DFT results

LAK predicts that the (110) surface plane of zinc-blende BP (F-43m) (t_film = 6.4 Å) has an electron affinity of 5.00 eV.